Computed values

[r²SCAN+rVV10] copper gallium selenide (Pna21, No. 33): volumetric mass density = 5.61 g/cc, decomposition energy ΔEd (compound minus competing phases) = 8 meV per atom, cohesive energy (E_coh) = 3.69 eV/atom; vs measured: CuGaSe2 (I-42d): cohesive energy = 3.456 eV per atom (mass spectrometry); CuGaSe2 (chalcopyrite, I-42d): density = 5.57 g/cm³ (X-ray density, X-ray diffraction)
[r²SCAN] NPtTi3 (Cmcm, No. 63): average volume per atom = 13.7 A^3/atom
[r²SCAN] Mg3Al2 (P4132), (211) surface: electron work function = 3.67 eV
[r²SCAN] Cu6ZnAl3 (P3m1): net magnetic moment μ = 0.00 μB per atom